When Cr on Zn's site in wurtzite ZnO in P63mc (charge +1, 3 unpaired electrons, no free-carrier scattering, averaged over directions) is calculated with PBEsol (partly with r²SCAN force constants) + T-matrix and Boltzmann transport (remark: the same calculation in r2SCAN missed its lab check on dopants that give free carriers; the defect's scattering is probably a little low; leaves out scattering by the defect's spin or reorientation; the force constants are rough; sensitive to a small gap between the defect's levels), the lattice thermal conductivity at 300 K for a defect concentration of 1 × 10¹⁷ cm⁻³ is 46.3 W m-1 K-1, the κL at 300 K with 1 × 10¹⁸ defects/cm³ is 46.0 W m-1 K-1, the 300 K lattice thermal conductivity at a defect density of 1E19 cm-3 is 42.7 W m-1 K-1, the κph (T = 300 K, N_def = 1 × 10²⁰ cm⁻³) is 28.8 W m-1 K-1 and the phonon thermal conductivity at 300 K and a defect density of 1 × 10²¹ cm⁻³ is 11.1 W m-1 K-1.

When Au on Ga's site in ZnInGaO4 in R3m (ordered model, neutral, 1e20 defects/cm³) is calculated with r²SCAN + T-matrix and Boltzmann transport (remark: this method missed its lab check; the real, disordered material conducts heat much less well), the κph(300 K) along c is 13.4 W m-1 K-1.

When Br_{Si} in diamond cubic silicon in Fd-3m, cubic (charge state +2, 1 unpaired electron, free-carrier scattering neglected, defect concentration 1 × 10²⁰ cm⁻³) is calculated with PBEsol (partly with r²SCAN force constants) + T-matrix and Boltzmann transport (remark: the same calculation in r2SCAN missed its lab check on dopants that give free carriers; leaves out scattering by the defect's spin or reorientation; from a small supercell, whose images affect the defect strongly), the phonon thermal conductivity kph at 300 K for a Casimir length of 20 nm is 10.9 W m-1 K-1, the phonon thermal conductivity kph at 300 K for a Casimir length of 100 nm is 18.4 W m-1 K-1 and the phonon thermal conductivity kph at 300 K for a Casimir length of 1000 nm is 26.5 W m-1 K-1.

When B_{Si} in β-silicon nitride (neutral spin-1/2 center, direction-averaged) is calculated with r²SCAN + T-matrix and Boltzmann transport (remark: this method missed its lab check; leaves out scattering by the defect's spin or reorientation; this method makes the pure crystal's conductivity far too high), the lattice thermal conductivity at 300 K for a defect concentration of 1 × 10¹⁷ cm⁻³ is 205 W m-1 K-1, the κL at 300 K with 1 × 10¹⁸ defects/cm³ is 204 W m-1 K-1, the 300 K lattice thermal conductivity at a defect density of 1E19 cm-3 is 195 W m-1 K-1, the κph (T = 300 K, N_def = 1 × 10²⁰ cm⁻³) is 150 W m-1 K-1 and the phonon thermal conductivity at 300 K and a defect density of 1 × 10²¹ cm⁻³ is 77.6 W m-1 K-1.

We ran r²SCAN + T-matrix and Boltzmann transport on interstitial C in zinc-blende GeSi in F-43m (ordered model, charge +1, 1 unpaired electron, no free-carrier scattering, 1e20 defects/cm³) (remark: this method missed its lab check on dopants that give free carriers; leaves out scattering by the defect's spin or reorientation; the real, disordered material conducts heat much less well) and found that its phonon thermal conductivity kph at 300 K for a Casimir length of 20 nm is 7.77 W m-1 K-1, its phonon thermal conductivity kph at 300 K for a Casimir length of 100 nm is 15.5 W m-1 K-1 and its phonon thermal conductivity kph at 300 K for a Casimir length of 1000 nm is 26.1 W m-1 K-1.

When Ta_{Ga} in cubic gallium arsenide (q = +2, defect density 1×10²⁰ cm⁻³, without phonon-carrier scattering) is calculated with r²SCAN + T-matrix and Boltzmann transport (remark: this method missed its lab check on dopants that give free carriers), the lattice thermal conductivity at 300 K with defect scattering from the mass difference only is 27.0 W m-1 K-1.

We ran HSE06 (partly with r²SCAN force constants) + T-matrix and Boltzmann transport on Nb_{Si} in 4H-silicon carbide in P63mc, hexagonal (4H, Si(k) site, charge state -1, 2 unpaired electrons, free-carrier scattering neglected, directionally averaged) (remark: the same calculation in r2SCAN missed its lab check on dopants that give free carriers; the defect's scattering is probably a little low; leaves out scattering by the defect's spin or reorientation; rough, as it's largely extrapolated to long waves; rough, as its electronic state depends on the k-points) and found that its phonon thermal conductivity at 300 K and a defect density of 1 × 10²¹ cm⁻³ is 61.0 W m-1 K-1.

When Gd_{Ga} in β-gallium(III) oxide in C2/m, monoclinic (octahedral Ga site, neutral charge state, defect concentration 1 × 10²⁰ cm⁻³, lattice parameters b < c < a) is calculated with r²SCAN + T-matrix and Boltzmann transport (remark: this method missed its lab check), the lattice thermal conductivity κ_lat in the [100] direction at 300 K is 10.3 W m-1 K-1, the κph (∥ b, T = 300 K) is 17.0 W m-1 K-1 and the phonon thermal conductivity normal to the (001) plane at 300 K is 13.0 W m-1 K-1.